Computed values

According to DFT (PBEsol), Al4NAs2P (space group R3m) has an elastic constant C44 of 35.44 GPa, a Poisson's ratio (Hill average) of 0.338, a Vickers hardness (empirical estimate) of 4.783 GPa, a longitudinal speed of sound in a polycrystal of 6.235 km/s, a transverse speed of sound in a polycrystal of 3.084 km/s and an elastic Debye temperature of 387.1 K.
At the r2SCAN meta-GGA level, orthorhombic Ta2TiW5 (space group #25) shows an electron-phonon coupling constant λ of 0.890 and an electrons' mean free path at 300 K of 2.253 nm.
At the DFT (PBEsol) level, trigonal Ru3As2 (space group #164) (cell parameters taken from Ru3P2) shows a lowest optical phonon at the zone centre (negative if imaginary) of 158.3 cm⁻¹.
At the sX-LDA level, monoclinic ZrTeSe4 (space group #12) shows a calculated band gap of 0.8 eV.